Simulation summary

crystal & case & functional & remark & ω_harm [cm-1] & ω_harm (D in place of H) [cm-1] \\
\hline
α-cristobalite SiO2(101) with 4.9 single silanols per nm² & band of the Ru-O stretch of OH bonded to Ru (mixed with the skeletal bend at C bonded to O and Ru; skeletal bend at Ru bonded to two C and three O; one mode per cell) at the reacting site after the step O-Ru(C5H5)(CO)2* + H2O → O-Ru(OH)(CO)2* + CpH (earlier: RuCpEt(CO)2 binds at O-H and loses Et as C2H6), 1.6 nm² cell & r²SCAN+rVV10 & such values missed their lab check in r2SCAN+rVV10; the product may have lower forms; less sure, as it couples to atoms that were held & 503 & 496 \\